Computed values

r²SCAN-D4//rev-vdW-DF2 gives solid V(C13H19)2 (C13H19 has SMILES C=C(C)[CH-]C1=CCC2CC1C2(C)C) (molecular lattice, space group P212121, primitive-cell Z = 8) (remark: the same calculation in rev-vdW-DF2 missed its lab check on differences between like compounds) an electronic sublimation energy (no vibrational corrections) of 116.4 kJ mol⁻¹, a heat of sublimation at 298 K (approximated as static energy − 2RT) of 111.4 kJ mol⁻¹ and a ΔE_disp (D4 part of the static sublimation energy) of 89.3 kJ mol⁻¹.